First-principles data

compound	symmetry	functional	result
K$_{2}$Y$_{2}$ZrS$_{6}$	C2/m, monoclinic	r2SCAN with spin–orbit coupling	valence spin splitting 0.00 meV; valence spin splitting coefficient α 0.00 eV Å; conduction spin splitting 0.00 meV; conduction spin splitting coefficient α 0.00 eV Å
NaZnUN$_{3}$	P2$_{1}$/m, monoclinic	r2SCAN with spin–orbit coupling	valence spin splitting 0.00 meV; valence spin splitting coefficient α 0.00 eV Å; conduction spin splitting 0.00 meV; conduction spin splitting coefficient α 0.00 eV Å
NaBaP3O9	P212121	r2SCAN with spin–orbit coupling	valence spin splitting 1 meV; conduction spin splitting 0.00 meV
T1-phase NaNbO3	Cmcm	r2SCAN with spin–orbit coupling	valence spin splitting 0.00 meV; valence spin splitting coefficient α 0.00 eV Å; conduction spin splitting 0.00 meV; conduction spin splitting coefficient α 0.00 eV Å
SiAsS	P-1	r2SCAN with spin–orbit coupling	valence spin splitting 0.00 meV; valence spin splitting coefficient α 0.00 eV Å; conduction spin splitting 0.00 meV; conduction spin splitting coefficient α 0.00 eV Å
La$_{4}$N$_{2}$SeS$_{2}$	C2/m, monoclinic	r2SCAN with spin–orbit coupling	valence spin splitting 0.00 meV; valence spin splitting coefficient α 0.00 eV Å; conduction spin splitting 0.00 meV; conduction spin splitting coefficient α 0.00 eV Å
PaO$_{2}$F	P3m1, trigonal	r2SCAN with spin–orbit coupling	valence spin splitting 140 meV; valence spin splitting coefficient α 0.48 eV Å; conduction spin splitting 210 meV
KTlSr$_{2}$Cl$_{6}$	R3, rhombohedral	r2SCAN with spin–orbit coupling	valence spin splitting 0.00 meV; conduction spin splitting 32 meV; conduction spin splitting coefficient α 0.24 eV Å